Compound; Space group; System; Method; Remark; Result; measured
(1 1 0)-oriented AlN surface; F-43m; d_slab = 15.5 Å; LAK; -; ionization potential 5.85 eV; AlN (P63mc): ionisation energy 9.5 eV (air-exposed epitaxial film, unchanged after sputter and anneal, synchrotron ARUPS)
Sc2AlInN4; Pmm2; -; PET-OMat-S+D3(BJ) (machine-learned potential); -; ΔHf -1.27 eV/atom; -
Sc2In3Al3N8; Cmm2; neutral Al vacancy (site 2 of 2), 32-atom cell; GGA-PBE; -; "mean outward displacement of first-shell atoms from the defect site 0.481 angstrom; largest displacement of a host atom 0.534 angstrom"; -
wurtzite BP; P63mc; (11-20) surface, 7.9 Å film; RPBE; -; ionization potential 5.65 eV; -
YScInAlN4; Pm; -; GGA-PBEsol; -; cell volume per atom 11.6 A^3/atom; -
(11-20)-oriented GaAlP2 surface; P3m1; d_slab = 3.8 Å; r²SCAN; -; ionization potential 6.10 eV; -
HfZrS3Se; P3m1; neutral S interstitial, supercell of 24 atoms; PBE+D3(BJ); -; "calculated largest spacing between adjacent energy levels near the Fermi level 0.477 eV; calculated HOMO-LUMO gap 0.477 eV"; -
MnP-type PtGe; Pnma; (100) surface, 8.7 Å film; GGA-PBE; -; electronic DOS in a window of about ±0.2 eV centered on the Fermi energy 0.453 states/eV per atom; -
(11-20)-oriented GaInSb2 surface; P3m1; d_slab = 8.8 Å; AM05; doubtful; work function φ 4.82 eV; -
beta-Ge3N4; P63/m; (0001) surface, 4.6 Å film; GGA-PBEsol; -; ionization potential 6.14 eV; -
Cd2Al3CrS8; R-3m; -; r²SCAN; -; largest single-site spin moment (m_max) 2.772 μB; -
C15 HfV2; Fd-3m; Y substituting for Hf, 1 in 8; GGA-PBE; -; electronic DOS in a window of about ±0.4 eV centered on the Fermi energy 1.705 states/eV per atom; -
NbMoTe4; P-6m2; neutral Te vacancy (next to 3 Nb), supercell of 24 atoms; rVV10; -; "mean outward displacement of first-shell atoms from the defect site 0.289 angstrom; largest displacement of a host atom 0.592 angstrom"; -
(1 1 1)-oriented vacancy-ordered double perovskite Cs2HfCl6 surface; -; d_slab = 5.9 Å; GGA-PBE; -; EA 2.48 eV; -
SnGeO4; Pnc2; -; PBE+D3(BJ); -; "calculated largest spacing between adjacent energy levels near the Fermi level 1.381 eV; calculated HOMO-LUMO gap 1.381 eV"; -
Ni2GeSi; P21; (100) surface, 4.6 Å film; GGA-PBE; -; work function φ 4.56 eV; -
GaAl4P2Sb3; R3m; -; GGA-PBEsol; doubtful: the gap is so narrow that the bands may be inverted; reciprocal of the direction-averaged inverse hole effective mass 0.175 m0; -
In4AlAs5; R3m; -; GGA-PBEsol; -; calculated HOMO-LUMO gap 0.000 eV; -
anhydrite (CaSO4); Cmcm; Ag-for-Ca substitution, site fraction 1/8; r²SCAN; -; "total magnetization of the cell 1 μB; largest single-site spin moment (m_max) 0.487 μB"; -
(0 1 0)-oriented Cd2Zn2Se3Te surface; Cm; d_slab = 6.3 Å; GGA-PBEsol; -; ionization potential 5.62 eV; -
Al3InP2Sb2; Cm; -; mBJ; -; reciprocal of the direction-averaged inverse hole effective mass 0.263 m0; -
MoSeTe; R3m; two-dimensional crystal, 4L; r²SCAN; doubtful; work function φ 5.62 eV; -
alpha-GaPO4; -; -; GGA-PBEsol; -; ΔHf -2.21 eV/atom; formation enthalpy -1413 kJ/mol (trigonal)
CsRbNaScF6; F-43m; Ba-for-Cs substitution, site fraction 1/4; DFT-LDA; doubtful: the k-mesh, or the interpolation on it, may be too coarse; "total magnetization of the cell 0.926 μB; largest single-site spin moment (m_max) 0.189 μB"; -